{"compound": "ScSi2NbO8", "space_group": "I-4m2, No. 119", "method": "PET-OMat-S (machine-learned potential)", "G_VRH [GPa]": 98.45, "Young's modulus (Voigt–Reuss–Hill average) [GPa]": 254.9, "single-crystal elastic constant C11 [GPa]": 370.5, "single-crystal elastic constant C12 [GPa]": 67.93, "single-crystal elastic constant C13 [GPa]": 142.4, "single-crystal elastic constant C33 [GPa]": 444.9}
{"compound": "Al5N4P", "space_group": "Imm2, No. 44", "method": "rMS-RPBEl", "calculated band-gap energy [eV]": 0.00}
{"compound": "LiO2Cl", "space_group": "C2/c, No. 15", "method": "MACE-MPA-0 (machine-learned potential)", "compression modulus [GPa]": 35}
{"compound": "Co2BaGe2", "space_group": "I4/mmm, No. 139", "method": "HSE06", "calculated band-gap energy [eV]": 0.00}
{"compound": "HgPdTl2Cl6", "space_group": "C2/m, No. 12", "method": "PET-MAD-S 1.6 (machine-learned potential)", "G_VRH [GPa]": 6.30, "Young's modulus (Voigt–Reuss–Hill average) [GPa]": 16.55, "Poisson's ratio (Hill)": 0.314, "longitudinal wave velocity of the polycrystalline aggregate [km/s]": 2.090, "polycrystalline transverse sound velocity [km/s]": 1.088, "Debye temperature derived from elastic moduli [K]": 118.0}
{"compound": "Lu4N2O3", "space_group": "C2/m, No. 12", "method": "LDA", "calculated band-gap energy [eV]": 1.74}
{"compound": "RuHfSc4", "space_group": "P4/mmm, No. 123", "method": "r²SCAN", "average DOS within approximately ±0.2 eV of the Fermi level [states/eV per atom]": 0.922, "ħω_p (directional average) [eV]": 2.714, "in-plane Drude plasma frequency [eV]": 3.080, "Drude plasma frequency for light polarized along c [eV]": 1.768, "direction-averaged ρλ [10⁻¹⁶ Ω m²]": 18.62, "in-plane ρλ product [10⁻¹⁶ Ω m²]": 14.79}
{"compound": "FrBaF3", "space_group": "R3c", "method": "PET-MAD-S 1.6 (machine-learned potential)", "frequency of the lowest Γ-point optical mode (negative values denote imaginary frequencies) [cm^-1]": 40.49}